Calculated properties

Calculations on the RuIr4 (10-11) surface (R-3m) (4.7 Å film) with HSE06 yield a work function of 5.4 eV.
With HSE12s, we obtain for the Pt5Cu (100) surface (C2/m) (11.6 Å film) a work function of 5.9 eV.
With r2SCAN+SOC, we obtain for MgHf2C (R-3m) a density of states within about 0.2 eV of the Fermi level of 0.444 states/eV per atom and a mean Fermi velocity of 3.816 10⁵ m/s.
Calculations on Sr2Cu3S3O2 (Imm2) with LDA (remark: doubtful: the cell and its end members may not have kept one structure) yield an energy of mixing from Sr2Cu3O5 and Sr2Cu3S5 in the Immm structure of 141.1 meV/atom.
With N12, we obtain for As at the Pd position in L12 TiPd3 (1 in 24) a density of states within about 0.4 eV of the Fermi level of 1.007 states/eV per atom.
Calculations on a neutral As vacancy (site 1 of 2) in Y4As3Sb (Cmmm) (32-atom cell) with rMS-RPBEl yield a density of states within about 0.4 eV of the Fermi level of 0.175 states/eV per atom.
Calculations on Ti4W (P21/m) with PET-MAD-S 1.6 (machine-learned potential) (remark: without LO-TO splitting) yield a highest zone-center phonon frequency of 271 cm-1.
With PBEsol, we obtain for Br substituting for S (site 3 of 3) in Rb2Ag4S3 (C2/m) (1 in 12) a substitution energy of -0.1 eV.
With HSE06, we obtain for the (100) surface plane of barium zincate (BaZnO2) (Pnma) (6.0 Å film) a surface energy of 0.8 J/m2.
Calculations on the Ba2GeNAs (010) surface (P21/m) (10.4 Å film) with optPBE-vdW yield a calculated band gap of 0.4 eV.
With LDA, we obtain for the Ag2V3S6Te (10-10) surface (P-62m) (14.1 Å film) a work function of 4.9 eV.
With HSE06, we obtain for a neutral Cs vacancy in Cs2SnHg2Te4 (P-1) (36-atom cell, from the pure elements) (remark: doubtful: it includes the strain energy of another functional's geometry) a formation energy of 2.6 eV.
With SCAN, we obtain for Sc4Mo4Cr15Co (R3m) a density of states within about 0.4 eV of the Fermi level of 0.868 states/eV per atom.
Calculations on a neutral Ge monovacancy (site 4 of 4) in Ge3C2 (I-4m2) (50-atom cell) with PBEsol yield a density of states within about 0.4 eV of the Fermi level of 0.007 states/eV per atom.
With PBEsol, we obtain for a neutral Si monovacancy (next to 3 C) in ordered Si3.5Ge1.5C2 (R3) (42-atom cell) a calculated gap between filled and empty levels of 0.190 eV.
Calculations on In6P4AsSb (C2) with r2SCAN yield a lattice constant a of 6.052 Å, a lattice constant b of 18.10 Å and a lattice constant c of 6.049 Å.
Calculations on a (11-20)-oriented slab of Au2InSn (about 8 Å thick (on the ordered crystal's own axes), with Ag for the outermost In) with PBEsol yield a work function of 4.5 eV.
With r2SCAN, we obtain for the La2FeSnO6 (11-20) surface (R-3) (8.7 Å film) (remark: not the ground state) a mean distance to the nearest neighbour of 2.061 Å, a distance between the film's outermost nuclei of 7.760 Å and a shortest distance between two atoms of 1.911 Å.
With PBEsol, we obtain for cesium tetraiodoferrate(III) (CsFeI4) (P1) a lattice constant a of 7.158 Å, a lattice constant b of 8.209 Å and a lattice constant c of 18.06 Å.
With SevenNet-l3i5 (machine-learned potential), we obtain for the NiBiTe (11-20) surface (P3m1) (12.0 Å film) a surface energy of 0.5 J/m2.
Calculations on the Li5NBr2 (010) surface (Immm) (14.9 Å film) with MACE-MPA-0 (machine-learned potential) yield a surface energy of 0.3 J/m2.
Calculations on TaNbO5 (Pmc21) with r2SCAN yield a formation energy of -2.9 eV/atom.
Calculations on Mn6Co5Ga (Cmmm) with PET-OMat-S (machine-learned potential) yield a volume of 12 Å³/atom.
With r2SCAN+rVV10, we obtain for Rb3Mn2Br7 (I4/mmm) (remark: not the ground state) a formation energy of -1.8 eV/atom.
Calculations on Hf2MnIr2NiAl2 (P-4m2) with r2SCAN yield a density of states within about 0.4 eV of the Fermi level of 0.499 states/eV per atom.
Calculations on cadmium iodide (CdI2) (P-3m1) with r2SCAN+D3(BJ) yield a mean electron effective mass of 0.62 m_e.
Calculations on the Zr4GeC2S (11-20) surface (P-6m2) (6.7 Å film) with PBEsol yield a work function of 3.2 eV.
Calculations on Ru2IrRhCo (C2/c) with PET-OMat-S (machine-learned potential) yield a volume of 13 Å³/atom.
Calculations on a neutral Cu-on-Mg antisite (13-fold site) in Mg4IrCu (P4/mmm) (24-atom cell, from the pure elements) with PBEsol yield a formation energy of 0.8 eV.
With r2SCAN, we obtain for the BaMgAu2Zn2 (10-10) surface (P-3m1) (15.6 Å film) a surface energy of 1.0 J/m2.
With r2SCAN+D3(BJ)-ATM, we obtain for a neutral As vacancy (site 1 of 2) in Y4BiAs2Se (P2/m) (32-atom cell) a density of states within about 0.4 eV of the Fermi level of 0.304 states/eV per atom.
Calculations on N at the O position in GdCu2O4 (I41/a) (1 in 16) with PBEsol yield a lattice constant a of 5.667 Å, a lattice constant c of 9.558 Å, a mean distance from the doped site to its 2 nearest neighbours of 1.844 Å and a change in volume per atom of 0.024 %.